Formula; Symmetry; Case; Theory; Remark; Result
ordered BeSe0.5S0.5; I-42d; -; diffusion Monte Carlo on cohesion (with LDA's fixed nodes); -; diffusion Monte Carlo cohesive energy 4.18 eV per atom
yttrium zirconate; Amm2; -; r²SCAN; -; "modulus of rigidity 71 GPa; elastic modulus 190 GPa"
ZrTiMn2; Fm-3m; -; r²SCAN; -; net magnetization 0.9 μB per atom
Cu2FeAlO5; P-1; -; r²SCAN+U; -; "maximum local magnetic moment 3.99 μ_B; magnetisation μ0M 0.00 T; energy by which FM order is favored over the best competing order -67 meV per magnetic atom"
TaPtTe3; C2/m; -; PET-MAD, harmonic, on a structure that the potential relaxed and DFT didn't; -; "frequency of the softest zone-centre optic mode with a machine-learning interatomic potential (negative when imaginary) 6 1/cm; ω_max(Γ) (MLIP, no LO-TO splitting) 205 1/cm; lowest cell-doubling zone-boundary phonon frequency (MLIP, imaginary modes shown as negative) 2 1/cm; largest imaginary phonon frequency from a machine-learning potential (given as negative, 0 if none) 0 1/cm; phonon ω_max (MLIP) 205 1/cm; MLIP-predicted mean phonon wavenumber 111 1/cm"
Mg3NiMo4N8; P63/mmc; -; r²SCAN; -; "modulus of rigidity 191 GPa; elastic modulus 463 GPa"
CaNiScO4; P21/c; -; r²SCAN+U; -; cell volume per atom 11 Å³ per atom
Mn3Ni3N2; C2; -; LDA, by the generalised Bloch theorem; -; "spin-spiral energy gain over the lowest collinear state from the generalized Bloch theorem 5.1 meV per magnetic atom; spin-spiral wavelength λ (generalised Bloch theorem) 13 Å"
FeZnP2; P63/mmc; -; r²SCAN; -; "theoretical density 5.04 g/cm³; energy relative to the most stable decomposition products 288 meV atom⁻¹; crystal binding energy relative to isolated atoms 3.31 eV per atom; DOS(EF) 0.33 per eV per atom"
CaFe2TeO6; Cmc21; -; r²SCAN+U; -; formation energy -1.8 eV per atom
BiCu4O3; C2; no spin; r²SCAN+rVV10; -; cell volume per atom 13 Å³ per atom
Mn2NiSb; F-43m; -; r²SCAN; -; formation energy -0.1 eV per atom
InWO3; P-1; -; r²SCAN+rVV10; -; formation energy -1.9 eV per atom
GdLuY2RuBr5; P1; -; r²SCAN+U; the magnetic order is undecided; "maximum local magnetic moment 7.04 μ_B; magnetisation μ0M 0.14 T; energy by which FM order is favored over the best competing order -5 meV per magnetic atom"
OsNbO4; Pc; -; r²SCAN; -; net magnetization 0.0 μB per atom
SrCr3Si; P21/m; -; r²SCAN; -; "theoretical density 4.67 g/cm³; energy relative to the most stable decomposition products 75 meV atom⁻¹; crystal binding energy relative to isolated atoms 3.53 eV per atom; DOS(EF) 0.18 per eV per atom"
Ag2HgSnTe4 (001); I-42m; -; r²SCAN+rVV10; -; ionization energy 5.1 eV
Mg3B2I12; P-3; -; HSE; -; theoretical Eg (direct) 3.87 eV
Na5LaO4; Pmmn; -; r²SCAN0; -; formation energy -1.9 eV per atom
Sn2GeO4; P21/c; -; r²SCAN+rVV10; -; formation energy -1.5 eV per atom
Fe5Al4 (411); I4/mmm; -; r²SCAN; -; E_surf 1.9 J/m^2
Sc6Si; P-1; -; r²SCAN; -; cell volume per atom 23 Å³ per atom
Ba2OSe; Pmmn; -; HSE; -; theoretical Eg (direct) 2.92 eV
MnFeB; P4/mbm; -; r²SCAN; -; "maximum local magnetic moment 2.75 μ_B; modulus of the electron spin polarization P(EF) 21 %; energy by which FM order is favored over the best competing order 52 meV per magnetic atom"